| Compound | Symmetry | Theory | Remark | Energy of mixing from MgZnO2 and CdZnO2 in the P-4m2 structure [meV/atom] |
|---|---|---|---|---|
| MgCd2Zn3O6 (magnesium cadmium zinc oxide) | C2, #5 | PBE+D4 | doubtful: it includes the strain energy of another functional's geometry | 5.084 |
| Mg2CdZn3O6 (magnesium cadmium zinc oxide) | C2, #5 | LDA | doubtful: it includes the strain energy of another functional's geometry | 2.466 |